formula	symmetry	system	theory	ionisation energy [eV]
HgGeSe	P21/m	(100) surface, 11.8 Å film	SCAN+rVV10	4.51